Computed values

polar orthorhombic (Pca21) ZrO2 with Ba on 6.25% of the cation sites and compensating vacancies on 3.12% of the O sites, (001) film at 0% biaxial strain, one quasi-random Zr30Ba2O62 cell, lowest unconstrained path found for polarization reversal in 32 formula units by HSE06 on r2SCAN+rVV10 geometries → calculated bandgap energy (at the transition state) 5.2 eV
Ir [Fm-3m], free-standing 5.12 nm thick (111) film, 23 atomic layers, 300 K, current along [1-21] by RPBE on rescaled r2SCAN geometries (remark: not checked against measurements) → ballistic conductance per unit width 110 G₀/nm, Sharvin conductance per unit cross section GSh/A 1.65 ×10¹⁵ S/m², per-area ballistic conductance ratio (G/A)/(G/A)_bulk 0.835, (σ/τ)/(σ/τ)_bulk at equal constant τ 0.747
gas-phase dissociative ionization e⁻ + GaCl2(NMe2) → GaCl2 + NMe2⁺ (rearranged) + 2 e⁻ by r2SCAN-D4//ωB97X-D3(BJ) (remark: not checked against measurements) → thermodynamic energy threshold E_thr at 0 K 8.89 eV
reactant complex of the gas-phase abstraction Ru(cymene)(tmm) + F → Ru(cyclo[C(CH(CH3)2)CHCHC(CH2)CHCH])(tmm) + HF, doublet; cymene: p-cymene, tmm: trimethylenemethane by PW6B95-D3(BJ)//ωB97X-D3(BJ) (remark: not checked against measurements) → enthalpy relative to the separated reactants at 298 K -224.2 kJ mol⁻¹
amorphous-phase Co50W50, melt-quenched, begun with parallel moments, atoms at rest by r2SCAN + Kubo-Greenwood on PBEsol geometries (remark: the same calculation in PBEsol missed its lab check on glasses; this functional tends to overestimate metals' moments; a learned potential made the glass) → residual resistivity for spin along the initial magnetization, that channel alone 260 uOhm cm, spin-down residual resistivity, down being antiparallel to the initial moments 300 uOhm cm
gaseous CoCl2(thf), name: dichloro(tetrahydrofuran)cobalt by ωB97X-D3(BJ) → Hirshfeld charge on Co 0.38 e, charge on each chlorine atom by Hirshfeld partitioning -0.31 e, Hirshfeld charge of the coordinated thf 0.25 e, Hirshfeld spin density on Co 2.71, unpaired spin population on each chlorine from Hirshfeld analysis 0.12, Hirshfeld spin population on the tetrahydrofuran ligand 0.06
single Ti adatom on 1L h-BN by transition-state theory on rev-vdW-DF2 with r2SCAN+rVV10's prefactor (remark: the same calculation in r2SCAN+rVV10 missed its lab check on barriers) → adatom hop rate per path along the easy diffusion direction at 25 °C 2.8e+09 s⁻¹, adatom hop rate per path along the easy diffusion direction at 100 °C 1.3e+10 s⁻¹, adatom hop rate per path along the easy diffusion direction at 250 °C 7.2e+10 s⁻¹, adatom hop rate per path along the easy diffusion direction at 400 °C 1.9e+11 s⁻¹
rutile titanium(IV) oxide [P4_2/mnm], Ni replacing Ti (NiTi), charge -2, spin 1, about D2h symmetry, nucleus: O with 2 Ti at 1.87 Å and 1 Ni at 2.04 Å, 2.04 Å from the atom with the most spin, mean of 2 alike by DFT-HSE06 → isotropic ¹⁷O hyperfine constant A_iso -22.4 MHz, anisotropic ¹⁷O hyperfine coupling constant b (A∥ = a + 2b) -2.29 MHz, ¹⁷O nuclear quadrupole coupling e²Qq/h -1.93 MHz, nuclear quadrupole coupling asymmetry η 0.55, integrated spin magnetization in the atom's Voronoi volume 0.022 electrons, s-orbital spin population in the atom's PAW sphere 0.005 electrons
anatase TiO2/SnO2 (100) superlattice, 3 and 1 cation planes in turn, stress-free, space group Pmma by r2SCAN+rVV10 (remark: not checked against measurements) → O contribution to the valence band maximum 0.95, Ti-projected weight of the conduction band edge 0.98
β-Ga2O3 [C2/m], Hf on Ga's site next to a vacancy of Ga, charge 0, spin 1, on the Ga site with 4 O at a mean 1.84 Å and the Ga site with 4 O at a mean 1.84 Å, about C2h symmetry, nucleus: Ga with 4 O at 1.83 to 1.88 Å, 3.28 Å from the atom with the most spin, mean of 4 alike by DFT-HSE06 → ⁶⁹Ga quadrupolar coupling constant CQ 15.3 MHz, nuclear quadrupole coupling asymmetry η 0.49, integrated spin magnetization in the atom's Voronoi volume -0.001 electrons
reaction of the F⁻ anion with GeH2(SiH3)–SiH3 (model compound for SiGe) that cleaves the Ge–Si linkage in water, 6 further explicit waters, etchant at 1 mol/L, an alternative to the lowest path found, direct path with no adduct by LC-ωPBE-D3(BJ)/SMD//B3LYP-D4 (remark: this method missed its lab check; rough, as a constrained structure stands in for a saddle; ωB97M-V's barriers for Ge and SiGe are far above those from measured etch rates) → Δ‡G at 25 °C (greatest increase from the reactants or any preceding local minimum) 185.7 kJ mol⁻¹
HfO2:Sc (6.25 cat%) in the monoclinic P21/c phase with compensating V_O on 1.56% of sites, clamped to the polar phase's (111) plane at +3% biaxial strain, in its own lowest orientation, one quasi-random Hf30Sc2O63 cell by DFT-PBEsol (remark: not checked against measurements) → total energy difference with respect to the Pca2_1 ferroelectric film -55.3 meV per formula unit
amorphous In-Ga-Zn oxide (In:Ga:Zn = 1:4:1), Ga atom (bonded to 4 O; 3.58 Å from the defect) (the lower in coupling of 2 such) at an O vacancy (charge +2; the missing O was bonded to 2 Ga and 2 Zn; nearest metals Ga at 2.0 Å, Zn at 2.4 Å, Ga at 2.8 Å, Zn at 2.9 Å and Zn at 3.3 Å) by LAK on r2SCAN geometries (remark: such values missed their lab check; a learned potential made the glass) → C_Q(⁷¹Ga) 17.0 MHz
indium monophosphide [F-43m], interstitial Li at the core of the 90° Shockley partial dislocation with P core atoms, Burgers vector 1/6⟨112⟩, line along ⟨110⟩, glide plane (111), core structure: glide set, with the double-period reconstruction, one defect per 16.7 Å of line by DFT-r2SCAN (remark: this method missed its lab check in Si; includes the potential of a charged line, which depends on the cell) → defect–dislocation interaction energy, attraction counted as positive, Fermi energy 0.49 eV above the valence band edge -0.10 eV, defect–dislocation interaction energy, attraction counted as positive, Fermi energy 1.03 eV above the valence band edge 0.55 eV
transition state for gas-phase ligand exchange between Co(CH2CHCH2)(CO)3 and TiCl4 to give CoCl(CO)3 and Ti(CH2CHCH2)Cl3, triplet path, step 1 of 2 by ωB97X-D3(BJ) → magnitude of the imaginary vibrational frequency 51 1/cm, Hirshfeld partial charge summed over the first reactant's atoms -0.01 e, net unpaired spin population on the atoms from the first reactant 1.99
Si2H6* → 2 SiH3* on Br-precovered Mo(321) (6.3 Br/nm²), 1.11 nm² cell by r2SCAN+rVV10//rev-vdW-DF2 (remark: not checked against measurements; an adsorbed state may be short-lived; it may split as it lands; the layer rearranges into a higher form than its reference, and a lower one may exist) → energy change of the surface reaction, each species adsorbed on its own -2.38 eV
one Br atom on isolated single-layer h-BN with a tetravacancy of one N and its three neighbours, functionalized with 6 H atoms, one on each rim atom by HSE06-D3(BJ) on r2SCAN+rVV10 geometries (remark: barely checked against measurements) → binding energy at the most stable site (relative to the free atom, positive if bound) 0.56 eV, energy relative to ½ Br2, at its deepest site 0.59 eV, deepest-site energy with respect to the adsorbed atom on the undefected layer -0.13 eV
hafnium zirconate [Pc], F-N pair (FO–NO), polar orthorhombic phase, Hf and Zr in alternate (001) planes, charge -1, spin 1/2, on the O site with 1 Hf and 2 Zr at a mean 2.11 Å and the O site with 2 Hf and 2 Zr at a mean 2.19 Å, about C1 symmetry, nucleus: O with 2 Zr at 2.01 to 2.20 Å and 1 Hf at 2.08 Å, 2.2 Å from the atom with the most spin by r2SCAN on HSE06 geometries (remark: in a test radical the isotropic part was over 25% off the all-electron value) → isotropic ¹⁷O hyperfine constant A_iso -8.99 MHz, anisotropic ¹⁷O hyperfine coupling constant b (A∥ = a + 2b) -3.48 MHz
vanadium aluminium carbide [P6_3/mmc], MAX-phase structure, in shear on (10-10) along [-12-10], other stresses relaxed by DFT-r2SCAN → modulus of rigidity at low strain 133 GPa
interstitial P in amorphous Ir45Ta55, relaxed from the largest voids, mean over sites by PBEsol on r2SCAN geometries (remark: not checked against measurements; a learned potential made the glass) → dissolution energy relative to bulk P -1.42 eV, insertion energy at the transition state of the easiest hop, with respect to bulk P -0.39 eV
amorphous InZnO_x (In/Zn = 1/3), O atom (bonded to 1 In and 3 Zn; 3.00 Å from the defect) at an O vacancy with one H 3.4 Å away (charge -1; as H on metal; the missing O was bonded to 4 Zn; the metals nearest to the vacant site are In at 1.8 Å, Zn at 1.9 Å, Zn at 1.9 Å, Zn at 2.7 Å and Zn at 3.1 Å) by LAK on r2SCAN geometries (remark: such values missed their lab check; a learned potential made the glass; it may ionize in a larger cell; metals trap two of the electrons, and in HSE06 such forms are almost never as stable as charge +1) → ¹⁷O quadrupole coupling constant (C_Q) 2.06 MHz
polar Pca2₁ HfO2 containing La on 6.25% of cation sites together with compensating O-site vacancies on 1.56% of O sites, (111) film at +3% biaxial strain, one quasi-random Hf30La2O63 cell, uniform polarization reversal through the tetragonal structure by HSE06 on r2SCAN+rVV10 geometries (remark: the tetragonal structure is no minimum here, so the path may pass by others) → calculated bandgap energy (at the transition state) 4.9 eV
amorphous SiO2 with 4.1 OH per nm², band of the antisymmetric Si-O stretch of O bonded to two Si (one mode per cell) at the reacting site before the step O-H* + O-SiMe2(NMe2)* → (O)2SiMe2* + HNMe2 (earlier: SiMe2(NMe2)2 binds at O-H and loses NMe2 as HNMe2), 1.5 nm² cell by DFT-PBEsol (remark: such values missed their lab check in r2SCAN+rVV10; one small patch, and a learned potential made the glass) → harmonic frequency 1028 1/cm
monoclinic ZrO2 [P21/c], F on O's site next to La on Zr's site, charge +1, spin 1/2, on the O site with 3 Zr at a mean 2.09 Å, about C1 symmetry, nucleus: Zr with 7 O at 2.03 to 2.32 Å, 3.95 Å from the atom with the most spin by DFT-HSE06 (remark: a lower, rearranged state exists; the isotropic part lacks core polarization) → b(⁹¹Zr) (axial hf coupling, A∥ = a + 2b) -3.83 MHz
bond scission of adsorbed PFO that gives PO* and F* on platinum (111) by optB88-vdW//rev-vdW-DF2 (remark: the same calculation in rev-vdW-DF2 missed its lab check) → activation energy from the adsorbed reactant 1.07 eV
non-crystalline SiOCN with 11 atom % H (represented by Si40O40N18C10H14), reaction Si-C + HCl → Si-Cl + H-C of one molecule with one Si-C bond, at one 1.88 Å bond picked as typical, with the attacked Si bonded to 2 O and 2 C, and the leaving C to 2 H and 2 Si at angles of 106°, 107° and 120° to the bond by r2SCAN+rVV10 (remark: the glass is a bond-switching model) → ZPE correction to the energy of the reactant complex (relative to the isolated molecule and pristine glass) 0.06 eV, ZPE correction to the barrier measured from the separated reactants (free gas and empty glass) -0.02 eV, ΔZPE of reaction (vs. free molecule + bare glass) 0.16 eV
an extra Na atom in amorphous Ta50Si20N30, relaxed from the largest voids, mean over sites by DFT-r2SCAN (remark: not checked against measurements; a learned potential made the glass; an estimate, as the glass settled further at some sites) → dissolution energy relative to bulk Na 1.19 eV
O-decorated N vacancy close to the interface of Si3N4 on Si(001), 2.1 Å into the amorphous Si3N4 from interface 1 by DFT-HSE06 (remark: one site in one model) → net spin moment of the cell at charge +1 0.00 Bohr magnetons, nearest-neighbour distance of the O atom (O–Si), q = +1 1.730 Å, IAO atomic charge of O for the defect in charge state +1 -0.83 e
H2O* → OH* + H* on Ru(0001) with 1.9 nm⁻² of preadsorbed 1,3-cyclohexadiene, 1.59 nm² cell, chd: 1,3-cyclohexadiene by harmonic transition-state theory on RPBE//rev-vdW-DF2 → log10(kf/s⁻¹) at 200 °C 7.3, log10(kf/s⁻¹) at 300 °C 8.2, log10(kf/s⁻¹) at 400 °C 8.9, log₁₀(k_−1/s⁻¹), reverse step, per site with θ = 1 for each reacting adsorbate, T = 300 °C 3.7
polar Pca2₁ HfO2 containing Sc on 12.5% of cation sites together with compensating O-site vacancies on 3.12% of O sites, (001) film at 0% biaxial strain, one quasi-random Hf28Sc4O62 cell, uniform polarization reversal through the tetragonal structure by DFT-PBEsol (remark: not checked against measurements; the tetragonal structure is distorted) → switching barrier Eb 56.8 meV per formula unit, ΔE between final and initial polarization states, E_final − E_initial, with dopants kept on their original sites 23.6 meV per formula unit, ferroelectric polarization Ps along c, half of the total reversal 2P_s 43.6 μC/cm²
amorphous InGaO_x (In/Ga = 1/5), Ga atom (bonded to 5 O; to 4 O without the defect; 3.80 Å from the defect) at an O vacancy holding one H (charge +1; as H on metal; the missing O was bonded to 3 Ga; nearest metals Ga at 1.8 Å, Ga at 2.0 Å, Ga at 2.1 Å, Ga at 3.1 Å and Ga at 3.6 Å) by LAK on r2SCAN geometries (remark: such values missed their lab check; a learned potential made the glass) → C_Q(⁷¹Ga) -20.0 MHz
ZB gallium monoarsenide, Be-vacancy pair (BeGa–VAs), net spin 0 μB at charge +2 and 1 μB at charge +1 by HISS + one-dimensional multiphonon theory with HSE06 coupling (remark: one charge is never the lowest (negative U); such values missed their lab check badly, and real capture can be far faster) → direct multiphonon hole capture cross-section at 300 K, charge state +1 1e-16 cm²